Simulation summary

When Al4RuSr (No. 51) is calculated with r2SCAN meta-GGA, the volume-normalized absorption cross section of a small nanosphere in water (400–700 nm) is 14 μm²/μm³ and the volume-normalized absorption cross section of a small nanosphere in water (700–1350 nm) is 8.5 μm²/μm³.
When Co8Mg3Y (No. 160) is calculated with r2SCAN meta-GGA, the Y 4d PDOS at EF (states/eV/Y atom) is 0.39 and the Co 3d PDOS at EF (states/eV/Co atom) is 0.94.
We ran r2SCAN meta-GGA on Cu2HfTe3 (C2/m) and found that its average electron effective mass is 0.65 m_0.
We ran r2SCAN+rVV10 on PdRhCa6 (No. 12) and found that its magnetic moment at the Rh site is 0.06 μ_B.